First-principles data

Q: What does DFT (PBEsol) give for a neutral Ge vacancy (next to 1 Ge and 3 Si) in ordered Ge0.4Si0.6 (Cm) (30-atom cell)?
A: The mean radial displacement of the defect's first coordination shell (positive outward) is -0.599 Å and the largest displacement magnitude among host-lattice atoms is 2.243 Å.

Task: estimate the DFT (PBE) result for TaVNb2O10 (P1).
Answer: mean bond length at the V site for 6-fold coordination 1.939 Å

As measured, ZrSi2 (Cmcm) has a work function of 3.8 eV (298 K).
Q: What does DFT (PBE) give for the (001) surface of ZrSi2 (Fddd) (11.2 Å film)?
A: The E_vac − E_F is 3.36 eV.

Q: What does DFT (PBE) give for a Hf-on-Ta substitution in AlB2-type TaB2 (P6/mmm) (under +0.75% of biaxial strain in the (0001) plane, 1 in 8)?
A: The ΔE_sub is -1.10 eV.

In experiments on RbBr (Fm-3m), the band gap is 7.51 eV (NaCl structure).
Task: estimate the SCAN result for NaCl-type RbBr.
Answer: calculated maximum gap around the Fermi energy 4.886 eV and calculated gap between the highest occupied and lowest unoccupied levels 4.886 eV

Task: estimate the DFT (PBE) result for a neutral Ge vacancy (site 11 of 11) in Ge11C (P3m1) (36-atom cell).
Answer: D(E) averaged from about 0.4 eV below to about 0.4 eV above E_F 0.226 states/eV per atom

Q: What does DFT (PBE) give for the ordered CoP0.5As0.5(010) surface (Pmn21) (15.6 Å film)?
A: The E_vac − E_F is 4.57 eV.

Q: What does PBE+D3 give for In2GaAlAsP3 (Pmm2)?
A: The calculated band gap is 0.87 eV.

Task: estimate the DFT-LDA result for the Ga2AlN3(11-20) surface (P3m1) (9.5 Å film).
Answer: IP 5.95 eV

Q: What does DFT (PBE) give for a (111) film of Ni3Fe (about 8 Å thick) (remark: doubtful)?
A: The degree of spin polarisation around E_F is -66.44 %.

Task: estimate the DFT (PBEsol) result for the m-HfO2(001) surface (10.3 Å film).
Answer: IP 7.11 eV

Task: estimate the DFT (PBEsol) result for the ordered In0.8Ga0.2Te(100) surface (C2/m) (18.6 Å film).
Answer: E_surf 0.41 J/m^2